Calculated properties

## tetragonal Ag1 Cd2 Ga1 Te4 in I4̄2m, +1% isotropic strain within the (001) plane
PET-OMAD-S (machine-learned potential) results
volume per atom: 32.3 A^3/atom

## trigonal Hg1 Mg2 Te8 Zn5 in P3m1
r2SCAN meta-GGA results
volume per atom: 30.7 A^3/atom

## rhombohedral Ga2 S1 Te1 in R3m, 1 GPa
PET-OMat-S+D3(BJ) (machine-learned potential) results
volume per atom: 24.9 A^3/atom

## MgBi4O8 in P-1, +2% biaxial strain in the (001) plane
r2SCAN+D3(BJ)-ATM results
volume per atom: 15.5 A^3/atom

## orthorhombic Ba2 O4 Pd1 in Cmmm
DFT-LDA results
volume per atom: 18.4 A^3/atom

## orthorhombic Ca3 F2 Si1 in Cmcm
DFT (PBEsol) results
volume per atom: 20.9 A^3/atom

## cubic Al1 Cr3 in Pm3̄n
r2SCAN-L results
volume per atom: 11.8 A^3/atom

## monoclinic Cd2 Cs2 Po2 S1 in C2/m, +1% uniaxial deformation along [001]
DFT-LDA results
volume per atom: 37.0 A^3/atom